Formula  Symmetry  Case  Method  Result
Ir2Ga5  #15  -  r2SCAN  mass density 10.73 g/cm^3; nearest-neighbor distance averaged over all atoms 2.510 Å; unit-cell parameter a 13.12 Å; b lattice parameter 4.777 Å; c-axis lattice parameter 7.463 Å; cell angle beta (conventional cell) 104.1 degrees
SrPtF6  #225  +4.5% biaxial strain in the (001) plane, other dimensions held  DSH  calculated Eg 9.27 eV
Cs4KCuO2Te  P4/mmm  -  r2SCAN  volume 36.2 Å³ per atom
TaW3Cu2  Cmmm  +3% uniaxial strain along [010], other dimensions held  PET-MAD-S 1.6 (machine-learned potential)  strain energy per atom 13.10 meV atom⁻¹; uniaxial normal stress (compression negative) 9.193 GPa